Simulation summary

formula & symmetry & theory & remark & energy of mixing from Sc3Ga2AlN6 and Sc3B2AlN6 in the Cm structure [meV/atom] \\
\hline
Sc3GaBAlN6 & Cm & PBE & doubtful: it includes the strain energy of another functional's geometry & 32.67 \\